DFT results

DFT-r2SCAN gives rhombohedral AuClCs2 (R-3m) a CBM effective mass of 0.47 m₀.
DFT-PBEsol gives monoclinic Br4Cl2CsInZn (C2) a CBM effective mass of 0.59 m₀.
vdW-DF-C09 predicts that tetragonal Hf2Lu2O5Se2 (I4/mmm) has a CBM effective mass of 0.61 m₀.
DFT-PBEsol gives orthorhombic Al2GaP2Sb (Imm2) a CBM effective mass of 0.16 m₀.
rev-vdW-DF2 predicts that AgBO2 (I-42d) has a CBM effective mass of 0.48 m₀.
WC predicts that MgIn2PbCl6 (R3) (remark: doubtful) has a CBM effective mass of 0.65 m₀.
DFT-r2SCAN gives tetragonal FHgRb (P4/nmm) a CBM effective mass of 0.26 m₀.
DFT-PBEsol gives rhombohedral Br6KSr2Tl (R3) a CBM effective mass of 0.91 m₀.
DFT (LDA) gives cubic HfK2O6W (Fm-3m) (remark: doubtful) a CBM effective mass of 0.44 m₀.
DFT-HSE06 gives monoclinic BGaInP3 (Cm) a CBM effective mass of 0.35 m₀.
DFT-HSE06 gives monoclinic ordered Sr0.5Ca0.5SnS2 (P2/m) a CBM effective mass of 0.28 m₀.
DFT-HSE06 predicts that hexagonal BMg3N3 (P63/m) has a CBM effective mass of 0.33 m₀.
HLE17 predicts that tetragonal Cl2HK (I4/mcm) has a CBM effective mass of 0.52 m₀.
DFT-HSE06 gives monoclinic ClHKNaO (Pm) a CBM effective mass of 0.45 m₀.
mTASK gives tetragonal AsO8VY2 (I-4m2) a CBM effective mass of 2.65 m₀.
MVS gives monoclinic Cd2O4Pb (C2/m) a CBM effective mass of 0.22 m₀. Experimentally, Cd2O4Pb (amorphous) has an electron mass of 0.3 m_e.